DFT results

Q: What does r2SCAN+D3(BJ) give for a (010) slab of Sn₂Si₃CGe₄ (Cm) (7.8 Å thick layer) (remark: doubtful: it includes the strain energy of another functional's geometry)?
A: The specific surface energy is 0.92 J/m².

Q: What does PBE+D3 give for a freestanding sheet of Sb₂Se₂Te (R-3m) (2-layer stack)?
A: The E_vac − E_CBM is 4.75 eV.

Task: estimate the PBE result for the (100) surface of FeCoB2 (Pmn21) (9.0 Å film).
Answer: net spin moment 0.29 Bohr magnetons per atom

Q: What does PET-OMAD-S (machine-learned potential) give for a (100) slab of Sc₄AlN₅ (C2/m) (4.5 Å thick layer)?
A: The specific surface energy is 3.49 J/m².

Q: What does SCAN give for KLiBi₂O₆ (R32)?
A: The computed electronic band gap is 0.34 eV.

Q: What does SCAN give for a (001) slab of yttrium orthoniobate (P2/c) (7.9 Å thick layer)?
A: The E_vac − E_CBM is 3.54 eV.

Task: estimate the r²SCAN result for substitutional indium on the silicon site (5-fold site) in LaPt₂Si₂ (Cmme) (1 in every 12 substituted) (remark: doubtful: it includes the strain energy of another functional's geometry).
Answer: ΔE_sub 0.61 eV

Task: estimate the LDA result for Pt2Bi3Sb (R-3).
Answer: density of states within about 0.4 eV of the Fermi energy 0.325 states/eV per atom

Task: estimate the PBE result for Hf substituting for Ti in TiWSi4 (F222) (1 in 6) (remark: doubtful: it includes the strain energy of another functional's geometry).
Answer: ΔE_sub 0.46 eV

Q: What does PBE+D3(BJ) give for a neutral Ga vacancy (site 3 of 3) in Ga5BAs6 (Pmm2) (24-atom cell, from the pure elements) (remark: doubtful: it includes the strain energy of another functional's geometry)?
A: The formation energy E_f is 2.75 eV.

Q: What does PBE give for LaYAl₂O₆ (P4/mmm)?
A: The mass density is 5.884 g/cm3, the mean distance to the closest neighbouring atom is 2.035 angstrom, the mean La–neighbor distance (12 nearest neighbors) is 2.678 angstrom and the mean Y–neighbor distance (12 nearest neighbors) is 2.644 angstrom.

Q: What does GFN1-xTB (tight binding) give for SnSi5Ge5C (Pm)?
A: The computed electronic band gap is 0.00 eV.